Simulation summary

We ran BEEF-vdW, with its ensemble's spread on InF3 (space group R-3c) and found that its formation energy per atom is -2.62 eV/atom. Experimentally, it has a formation enthalpy of -3.081 eV/atom.